crystal; symmetry; system; method; remark; result
amorphous InGaZnO4 generated with a cooling rate of 3 K/ps; -; "O atom (bonded to 1 Ga and 2 Zn; 3.61 Å from the defect) at an O vacancy (charge +2; the missing O was bonded to 3 In and 1 Zn; nearest metals In at 2.2 Å, In at 2.3 Å, In at 2.6 Å, Zn at 2.7 Å and Ga at 3.1 Å)"; HSE06 on r²SCAN geometries; "such values missed their lab check; a learned potential made the glass"; NQCC C_Q for ¹⁷O 5.28 MHz
β-Si3N4(0001) (NH2: 6.0/nm², NH: 6.0/nm²); -; "reaction N-SiH2I* + H → N-SiHI* + H2 (hydrogen abstraction by a radical; following N-H* + SiH2I2 → N-SiH2I* + HI; the grafted Si is bonded to one NH of the surface), 1.50 nm² cell"; r²SCAN+rVV10; "not checked against measurements; no saddle was found"; "activation barrier (from the start of the path) 0.00 eV; overall Ea (max. rise from any state to a later state, incl. desorption) 0.05 eV"
Be-doped wurtzite ZnO with Be on 25% of cation sites; -; (0001) film at -3% biaxial strain, one quasi-random Zn36Be12O48 cell, single domain; DFT (LDA); "not checked against measurements; functionals disagree widely"; piezoelectric tensor element e33 0.68 C/m2
aqueous conversion of [Ag(NO3)(H2O)3] (distorted tetrahedral, singlet, ligand bound by 1 O) to [Ag(NO3)(H2O)] (linear, singlet, ligand bound by 1 O); -; "balanced by liquid water; ligand, in any protonation state: nitrate"; r²SCAN-D4/SMD//B3LYP-D4 with no outer waters; not checked against measurements; standard ΔG at 25 °C -4.7 kJ mol⁻¹
the reaction Ru(CH2CHCHCH2)(PhEt)(g) + 2 N2H4(g) → Ru(s) + PhEt(g) + 4 HCN(g) + 5 H2(g); -; PhEt: ethylbenzene; optB88-vdW//rev-vdW-DF2; this method missed its lab check, putting depositions too far uphill; "electronic reaction energy ΔEr 3.01 eV; ΔG_rxn (200 °C, each gas at 1 bar) -3.08 eV; ΔG_rxn (300 °C, each gas at 1 bar) -4.07 eV; ΔG_rxn (400 °C, each gas at 1 bar) -5.08 eV"
clean Mo(110); -; "C atom (bonded to O and W, and to 3 Mo of the surface; C-O 1.36 Å, C-W 2.46 Å, C-surface Mo 2.03 to 2.30 Å; one of 2 alike) of intact adsorbed W(CO)6, coverage 0.89 per nm²"; r²SCAN ΔSCF on r²SCAN+rVV10 geometries; "its lab check passed, but had no case like this; partly dissociated, with a bond stretched by over 18%"; C 1s core-level binding energy relative to EF (calibrated against one experimental peak) 284.26 eV
Be2Ta3; P4/mbm, No. 127; r2SCAN structure; r²SCAN + spin-orbit coupling + Boltzmann transport with a constant mean free path; the same calculation in r2SCAN missed its lab check; "ordinary RH at 295 K (H ∥ a, low-field limit, negative if electron-like) 0.852 ×10⁻¹⁰ m³/C; 295 K low-field ordinary Hall coefficient (B along c, electrons negative, holes positive) 2.63 ×10⁻¹⁰ m³/C; directional mean of the ordinary Hall coefficient for ωcτ ≪ 1 at 295 K (RH < 0 for electrons) 1.45 ×10⁻¹⁰ m³/C"
dissociation of adsorbed CHOH into adsorbed COH and H on Co(0001); -; -; optB88-vdW//rev-vdW-DF2; not checked against measurements; reaction energy with each species adsorbed separately -0.71 eV
NaCl-type AlN with B substituting 6.25% of the cations; -; stress-free, one quasi-random Al45B3N48 cell; r²SCAN+rVV10; this method missed its lab check; energy difference from the wurtzite phase, E − E_wurtzite 357.6 meV per formula unit
Ni; -; substitutional Rh atom (RhNi); RPBE; this method missed its lab check; triply degenerate eigenvalue of the elastic dipole tensor (> 0 for dilatation of the crystal) 4.5 eV
AlSb; -; P substitutional on Al (PAl); DD-RSH-CAM; a charge may not be stable; lowest thermodynamically stable charge state -2 e
monoclinic HfO2; P21/c; interstitial Li, charge +1, no free-carrier scattering, 1e20 defects/cm³, averaged over directions; PBEsol (partly with r²SCAN force constants) + T-matrix and Boltzmann transport; "the same calculation in r2SCAN missed its lab check on dopants that give free carriers; the defect's scattering is probably a little low; the host's anharmonic force constants fit less well than usual"; "phonon thermal conductivity at 200 K 19.0 W/m-K; phonon thermal conductivity at 400 K 8.95 W/m-K; phonon thermal conductivity at 600 K 6.07 W/m-K"
quartz (SiO2); P3221, No. 154; interstitial B (B(i)), in its lowest form at each charge; DFT-HSE06; not checked against measurements; "defect level E(+1/-1) − Ev, hydrostatic strain with ΔV/V₀ = -1.5% 4.748 eV; defect level E(+1/-1) − Ev, hydrostatic strain with ΔV/V₀ = +1.5% 4.724 eV; (+1/-1) charge transition level above the VBM at -2% biaxial strain in the (001) plane 4.826 eV; defect level E(+1/-1) − Ev in the most stable orientation, uniaxially stressed along [100] to -1% strain 4.767 eV; defect level E(+1/-1) − Ev in the most stable orientation, uniaxially stressed along [100] to +1% strain 4.750 eV"
TS1 (Si(OSiH3)(OH)F-OSiH3 + H3PO4, Si–O cleavage, SiO2 cluster model, aq.); -; "3 further explicit waters, etchant at 1 mol/L, associative path; at this point: Si-O forms"; ωB97M-V/SMD//B3LYP-D4; -; "Si-O Wiberg bond order (bond to the leaving group) 0.73; IAO atomic charge at the Si centre 1.95 e; IAO partial charge of the leaving oxygen atom -1.01 e; Si-O Wiberg bond order (forming bond) 0.24"
SiCl4 on clean anatase TiO2(001); -; coverage 0.78 per nm², reacted: split into SiCl3 (on O and Ti) and Cl (on Ti), 1 Si-Cl bond opened; r²SCAN+rVV10; "not checked against measurements; the real surface's reconstruction is left out; other products may be lower"; E_ads for reactive adsorption from the gas phase (negative if exothermic) -2.78 eV
ScF3(100) slab at its fivefold-coordinated site; -; reaction Sc* + 3 F* + 2 pyridine(g) → Sc vacancy + ScF3(py)2(g) (py = pyridine) at a top Sc atom (originally bonded to 5 F), 1.62 nm² cell; rev-vdW-DF2//r²SCAN+rVV10; "not checked against measurements; the vacancy's form may be peculiar to r2SCAN+rVV10"; overall energy of reaction per atom etched 2.54 eV